Computed values

compound, case, theory, remark, highest harmonic wavenumber of H [cm^-1], Bader charge of H [e]
interstitial H in amorphous In-Si-O with an In/Si atomic ratio of 5/1, "charge -1, with H bonded to In at 1.69 Å, and 2.80 Å from the nearest O", r2SCAN meta-GGA, a learned potential made the glass; this method's wavenumbers just missed their lab check, 1881, -0.25
H interstitial in amorphous SnO₂, "charge -1, with H bonded to Sn at 1.71 Å, and 2.34 Å from the nearest O", r2SCAN meta-GGA, a learned potential made the glass; this method's wavenumbers just missed their lab check, 1924, -0.31